Simulation summary

At the DFT-LDA level, an ultrathin sheet of MnBi2S2Te2 (space group R3m) (1 layer) shows a largest local magnetic moment (spin contribution) of 4.566 Bohr magnetons. According to r2SCAN meta-GGA, the (001) surface of ordered Si0.5Ge0.5 (space group C2/c) (4.8 Å film, hydrogen-capped) has a z_max − z_min of the non-H nuclei in the slab of 4.601 Å and a d_min (non-H atoms only) of 2.318 Å.